At the r2SCAN level, substitutional P on Cu sites at the (101)[010] symmetric tilt grain boundary of θ-phase CuAl2 (one solute atom per 0.92 nm²) (remark: not checked against measurements; a lower structure of the clean boundary exists; the solute relaxes over 1 Å off that site) shows an energy of the solute at its most stable segregation site minus that on a substitutional site in bulk CuAl2 of -0.01 eV.